With TASK, we obtain for interstitial H near the SiO2/Si(111) interface (3.4 Å inside a-SiO2 from interface 1, coordinated by 1 O (q = +1) or 1 Si (q = -1)) (remark: one site in one model; shallow levels aren't counted; includes a wider rearrangement of the stack; its rebonding leaves an atom further out short of a bond) a stable charge with the Fermi level at the VBM of Si of 1 e and a stable charge with the Fermi level at the CBM of Si of -1 e.